gaseous MoF5Cl
functional: PBE0-D3(BJ)
dipole moment: 1.07 D
HOMO energy: -10.63 eV
computed HOMO-LUMO gap: 4.94 eV
zero-point energy: 35.2 kJ/mol
standard entropy at 298 K: 375 J/(mol K)
harmonic wavenumber of the strongest infrared band: 737 cm-1

gaseous Hf(MeCp)(OtBu)3
functional: PBE0-D3(BJ)
dipole moment: 0.48 D
HOMO energy: -6.48 eV
computed HOMO-LUMO gap: 6.20 eV
zero-point energy: 1280.2 kJ/mol
standard entropy at 298 K: 784 J/(mol K)
harmonic wavenumber of the strongest infrared band: 1230 cm-1

gaseous [Sb(OtBu)3]2
functional: PBE0-D3(BJ)
dipole moment: 0.00 D
HOMO energy: -6.76 eV
computed HOMO-LUMO gap: 6.24 eV
zero-point energy: 1980.5 kJ/mol
standard entropy at 298 K: 1064 J/(mol K)
harmonic wavenumber of the strongest infrared band: 970 cm-1

gaseous PH2(NHMe)
functional: PBE0-D3(BJ)
dipole moment: 1.58 D
HOMO energy: -7.04 eV
computed HOMO-LUMO gap: 6.73 eV
zero-point energy: 189.9 kJ/mol
standard entropy at 298 K: 293 J/(mol K)
harmonic wavenumber of the strongest infrared band: 2290 cm-1

gaseous InH2(OEt)
functional: PBE0-D3(BJ)
dipole moment: 1.55 D
HOMO energy: -7.35 eV
computed HOMO-LUMO gap: 5.80 eV
zero-point energy: 213.7 kJ/mol
standard entropy at 298 K: 352 J/(mol K)
harmonic wavenumber of the strongest infrared band: 531 cm-1

gaseous Zr(C5H15N2Si)3Cl (C5H15N2Si has SMILES CN(C)[N-][Si](C)(C)C), from the crystal with space group P21/c, 4 formula units per primitive cell
functional: rev-vdW-DF2
dipole moment: 7.12 D
mean Zr-Cl bond length: 2.474 Å
mean Zr-N bond length: 2.218 Å

gaseous CH3N(CH3)CCH
functional: PBE0-D3(BJ)
dipole moment: 1.74 D
HOMO energy: -6.04 eV
computed HOMO-LUMO gap: 5.83 eV
zero-point energy: 265.7 kJ/mol
standard entropy at 298 K: 321 J/(mol K)

gaseous HfCl3, name: hafnium trichloride
functional: ωB97M-V without VV10//ωB97X-D3(BJ)
dipole moment: 0.00 D

gaseous MoH(cyclo[CH2CHCHCHCHCHCH])(NHSi(NH2)3)(CO)2
functional: ωB97X-D3(BJ)
dipole moment: 3.03 D

gaseous Hf(SiH3)F3
functional: ωB97X-D3(BJ)
dipole moment: 0.34 D

gaseous AlH(CH3CH(CH3)O)(CH3)
functional: ωB97X-D3(BJ)
dipole moment: 0.26 D

an isolated pair of neutral Co and Sn atoms, lowest electronic state found, positive if the Sn end is positive
functional: scalar-relativistic r²SCAN
dipole moment (0.7 Å apart): -1.34 D
dipole moment (0.8 Å apart): -0.21 D
dipole moment (0.9 Å apart): 0.41 D
dipole moment (1 Å apart): -0.26 D
dipole moment (1.1 Å apart): -0.87 D
dipole moment (1.2 Å apart): -0.88 D

neutral Cr atom interacting with a neutral Ge atom in vacuum, lowest-energy state found, μ > 0 for Ge(δ+) polarity
functional: scalar-relativistic r²SCAN
dipole moment (1.2 Å apart): 0.48 D
dipole moment (1.3 Å apart): 0.01 D
dipole moment (1.4 Å apart): -0.47 D
dipole moment (1.5 Å apart): -0.92 D
dipole moment (1.6 Å apart): -1.33 D
dipole moment (1.8 Å apart): -2.05 D

neutral Cu atom interacting with a neutral Sr atom in vacuum, lowest-energy state found, μ > 0 for Sr(δ+) polarity
functional: scalar-relativistic r²SCAN
dipole moment (1.2 Å apart): 6.09 D
dipole moment (1.3 Å apart): 6.18 D
dipole moment (1.4 Å apart): 6.22 D
dipole moment (1.5 Å apart): 6.27 D
dipole moment (1.6 Å apart): 6.35 D
dipole moment (1.8 Å apart): 1.37 D

gaseous In2(dmap)2(Me)4, from the crystal with space group P21/c, 4 formula units per primitive cell, an ordered model of a disordered crystal
functional: rev-vdW-DF2
dipole moment: 0.00 D
mean In-O bond length: 2.229 Å
mean In-C bond length: 2.176 Å
mean In-N bond length: 2.639 Å

neutral Ni atom interacting with a neutral Se atom in vacuum, lowest-energy state found, μ > 0 for Se(δ+) polarity
functional: scalar-relativistic r²SCAN
dipole moment (0.25 Å apart): 0.36 D
dipole moment (0.3 Å apart): 0.36 D
dipole moment (0.35 Å apart): 1.04 D
dipole moment (0.4 Å apart): 1.33 D
dipole moment (0.45 Å apart): 3.82 D
dipole moment (0.5 Å apart): 5.53 D